Computed values

Compound, Case, Theory, Remark, Result
Si4O5N2 on Si(001), "Si dangling bond (backed by three Si, a model of the Pb1 centre) near the interface, 1.0 Å into the Si from interface 2, total charge +1, reaction: Si-H + H in a bond of the channel → bare Si + H2", r2SCAN + transition-state theory with a kT/h prefactor, one path at one site in one model; the H2 is bound to the site; the reactants have a lower arrangement; the same calculation in HSE06 missed its lab check, "log10(k_forward [s⁻¹]), ZPE included, at 125 °C 6.9; log10(k_forward [s⁻¹]), ZPE included, at 400 °C 9.6"
vacant O site near the interface of SiO2 on 4H-SiC (0001) and (000-1), "3.1 Å into the amorphous SiO2 from interface 1, the Si face, (0001), of 4H-SiC against SiO2, total charge 0, reaction: Si-Si + H2O → Si-OH + H-Si", HISS + transition-state theory with a kT/h prefactor, one path at one site in one model; a route with other bond changes is lower; not checked against measurements, "log10(k_forward [s⁻¹]), ZPE included, at 125 °C -28.0; log10(k_forward [s⁻¹]), ZPE included, at 400 °C -11.0; log10 of the backward rate constant in s⁻¹, including ZPE correction, at 125 °C -40.6; log10 of the backward rate constant in s⁻¹, including ZPE correction, at 400 °C -18.5"
normal As–As bond in the vicinity of the In0.5Ga0.5As(001)/Al2O3 interface (In0.5Ga0.5As with As termination), "1.2 Å into the In0.5Ga0.5As from interface 1, the upper As-terminated (001) face of In0.5Ga0.5As against Al2O3, total charge 0, reaction: among the atoms of As-As + H2O, a step that breaks As-Al and O-H and forms As-H", r2SCAN+rVV10 + transition-state theory with a kT/h prefactor, one path at one site in one model; a more direct path may be much lower; not checked against measurements, "log10(k_forward [s⁻¹]), ZPE included, at 125 °C 9.6; log10(k_forward [s⁻¹]), ZPE included, at 400 °C 11.2; log10 of the backward rate constant in s⁻¹, including ZPE correction, at 125 °C 1.2; log10 of the backward rate constant in s⁻¹, including ZPE correction, at 400 °C 6.2"
Si DB with Si_2O backbonding near the interface of HfO2/SiO2/Si(001), "0.6 Å into the Si from interface 1, the upper (001) face of Si against SiO2, total charge 0, reaction: Si• + H2O → Si-OH + H", HISS + transition-state theory with a kT/h prefactor, "one path at one site in one model; the molecule starts bonded to another atom; the released atom ends up bonded, not free; an end point may not be fully relaxed; not checked against measurements", "log10(k_forward [s⁻¹]), ZPE included, at 125 °C -13.6; log10(k_forward [s⁻¹]), ZPE included, at 400 °C -2.5"
V_O defect in the interface region of SiO2 on Si(001), "0.0 Å into the Si from interface 1, total charge 0, reaction: Si-Si + H2O → Si-OH + H-Si", HSE06 + transition-state theory with a kT/h prefactor, one path at one site in one model; the bonds that change differ from those named; may include a change elsewhere in the stack; not checked against measurements, "log10(k_forward [s⁻¹]), ZPE included, at 125 °C -12.3; log10(k_forward [s⁻¹]), ZPE included, at 400 °C -1.8; log10 of the backward rate constant in s⁻¹, including ZPE correction, at 125 °C -15.1; log10 of the backward rate constant in s⁻¹, including ZPE correction, at 400 °C -3.5"
threefold-coordinated Si atom bonded to two Ge and one Si close to the interface between a HfO2/SiO2 bilayer and Si0.75Ge0.25(001) epitaxially strained to Si, "0.6 Å into the Si0.75Ge0.25 from interface 4, the lower (001) face of Si0.75Ge0.25 against SiO2, total charge -1, reaction: Si-H + H in a bond of the channel → bare Si + H2", r2SCAN + transition-state theory with a kT/h prefactor, one path at one site in one model; the bonds that change differ from those named; the same calculation in HSE06 missed its lab check, "log10(k_forward [s⁻¹]), ZPE included, at 125 °C 1.2; log10(k_forward [s⁻¹]), ZPE included, at 400 °C 6.2; log10 of the backward rate constant in s⁻¹, including ZPE correction, at 125 °C 9.4; log10 of the backward rate constant in s⁻¹, including ZPE correction, at 400 °C 11.1"
Si dangling bond backed by three Si atoms near the interface of SiO2 on Si0.75Ge0.25(001) under strain to Si, "0.8 Å into the Si0.75Ge0.25 from interface 2, total charge 0, reaction: Si• + NH3 → Si-NH2 + H", HISS + transition-state theory with a kT/h prefactor, "one path at one site in one model; the bonds that change differ from those named; the released atom ends up bonded, not free; not checked against measurements", "log10(k_forward [s⁻¹]), ZPE included, at 125 °C -7.7; log10(k_forward [s⁻¹]), ZPE included, at 400 °C 1.0"
regular Hf-O bond near the interface of monoclinic HfO2(001) on amorphous SiO2, "0.3 Å into the monoclinic HfO2 from interface 1, total charge 0, reaction: Hf-O + H2 → Hf-H + H-O", HSE06 + transition-state theory with a kT/h prefactor, one path at one site in one model; not checked against measurements, "log10(k_forward [s⁻¹]), ZPE included, at 125 °C -8.9; log10(k_forward [s⁻¹]), ZPE included, at 400 °C 0.3; log10 of the backward rate constant in s⁻¹, including ZPE correction, at 125 °C 6.9; log10 of the backward rate constant in s⁻¹, including ZPE correction, at 400 °C 9.6"
an N dangling bond (backed by two Si) near the interface of Si3N4 on the polar faces of Al0.25Ga0.75N, "2.7 Å into the amorphous Si3N4 from interface 1, the metal face, (0001), of Al0.25Ga0.75N against Si3N4, total charge 0, reaction: N• + H2 → N-H + H", LC-ωPBE + transition-state theory with a kT/h prefactor, "one path at one site in one model; the dangling bond's spin starts on another atom; the released atom ends up bonded, not free; more than one step, with one saddle converged; not checked against measurements", "log10(k_forward [s⁻¹]), ZPE included, at 125 °C 9.1; log10(k_forward [s⁻¹]), ZPE included, at 400 °C 10.9; log10 of the backward rate constant in s⁻¹, including ZPE correction, at 125 °C -12.3; log10 of the backward rate constant in s⁻¹, including ZPE correction, at 400 °C -1.8"
missing O atom near the interface of amorphous Al2O3 with amorphous InGaZn4O7, "1.4 Å into the amorphous InGaZn4O7 from interface 2, total charge 0, reaction: the O vacancy + H2 → 2 H on its cations", HSE06 + transition-state theory with a kT/h prefactor, one path at one site in one model; the reactants have a lower arrangement; not checked against measurements, "log10(k_forward [s⁻¹]), ZPE included, at 125 °C 7.5; log10(k_forward [s⁻¹]), ZPE included, at 400 °C 10.0"
missing O atom near the interface of amorphous Al2O3 with amorphous InGa3Zn2O8, "4.9 Å into the amorphous InGa3Zn2O8 from interface 1, total charge +2, reaction: H in the O vacancy + H on a nearby anion → the vacancy + H2", r2SCAN + transition-state theory with a kT/h prefactor, one path at one site in one model; not checked against measurements, "log10(k_forward [s⁻¹]), ZPE included, at 125 °C 1.6; log10(k_forward [s⁻¹]), ZPE included, at 400 °C 6.5"
O vacancy near the interface of amorphous Al2O3 on the (001) surface of bixbyite In2O3, "1.1 Å into the amorphous Al2O3 from interface 2, total charge +1, reaction: H in the O vacancy → the vacancy + H on a nearby anion", r2SCAN + transition-state theory with a kT/h prefactor, "one path at one site in one model; an end point may not be fully relaxed; more than one step, with one saddle converged; not checked against measurements", "log10(k_forward [s⁻¹]), ZPE included, at 125 °C -10.4; log10(k_forward [s⁻¹]), ZPE included, at 400 °C -0.6"
missing O atom near the interface of amorphous HfO2 with amorphous In3GaZn2O8, "0.5 Å into the amorphous In3GaZn2O8 from interface 2, total charge +2, reaction: H in the O vacancy + H on a nearby anion → the vacancy + H2", HSE06 + transition-state theory with a kT/h prefactor, one path at one site in one model; not checked against measurements, "log10(k_forward [s⁻¹]), ZPE included, at 125 °C -1.8; log10(k_forward [s⁻¹]), ZPE included, at 400 °C 4.4"
three-Ga-backed N dangling-bond trap near SiO2 on polar-face GaN, "0.9 Å into the GaN from interface 2, the N face, (000-1), of GaN against SiO2, total charge 0, reaction: N• + H2 → N-H + H", HISS + transition-state theory with a kT/h prefactor, one path at one site in one model; a higher saddle may be missing; not checked against measurements, "log10(k_forward [s⁻¹]), ZPE included, at 125 °C -1.1; log10(k_forward [s⁻¹]), ZPE included, at 400 °C 4.8; log10 of the backward rate constant in s⁻¹, including ZPE correction, at 125 °C -7.0; log10 of the backward rate constant in s⁻¹, including ZPE correction, at 400 °C 1.4"
an O vacancy near the interface of amorphous SiO2 on amorphous InGaZnO4 (model 2), "5.4 Å into the amorphous SiO2 from interface 1, total charge 0, reaction: Si-Si + NH3 → Si-NH2 + H-Si", HSE06 + transition-state theory with a kT/h prefactor, one path at one site in one model; not checked against measurements, "log10(k_forward [s⁻¹]), ZPE included, at 125 °C -17.5; log10(k_forward [s⁻¹]), ZPE included, at 400 °C -4.9; log10 of the backward rate constant in s⁻¹, including ZPE correction, at 125 °C -10.6; log10 of the backward rate constant in s⁻¹, including ZPE correction, at 400 °C -0.7"
V_O near the a-HfO2/1L-WSe2 interface, "2.0 Å into the amorphous HfO2 from interface 1, total charge +1, reaction: H in the O vacancy → the vacancy + H on a nearby anion", HSE06+D3(BJ) + transition-state theory with a kT/h prefactor, one path at one site in one model; not checked against measurements, "log10(k_forward [s⁻¹]), ZPE included, at 125 °C -21.1; log10(k_forward [s⁻¹]), ZPE included, at 400 °C -7.0; log10 of the backward rate constant in s⁻¹, including ZPE correction, at 125 °C 9.0; log10 of the backward rate constant in s⁻¹, including ZPE correction, at 400 °C 10.8"